Simulation summary

We ran DFT (r2SCAN) on Sc<sub>6</sub>IrAg<sub>5</sub> (space group Cmmm, No. 65) and found that its reflectance (450 nm) is 33 %, its reflectance (550 nm) is 38 %, its reflectance (633 nm) is 50 % and its reflectance (650 nm) is 52 %. We ran DFT (r2SCAN) on BaPtTaO<sub>6</sub> (space group P312, No. 149) and found that its Curie temperature is 56 K, its mean field temperature is 97 K, its Curie Weiss temperature is 97 K and its magnon bandwidth is 90 meV. When K<sub>2</sub>MgSnO<sub>4</sub> (space group I-4, No. 82) is calculated with DFT (r2SCAN), the distance to the next valence band is 0.00 eV. When CrPSe<sub>4</sub> (space group P-1, No. 2) is calculated with r²SCAN+rVV10, the mean Bader charge (Cr) is 1.25 e, the mean Bader charge (P) is 0.52 e and the mean Bader charge (Se) is -0.44 e.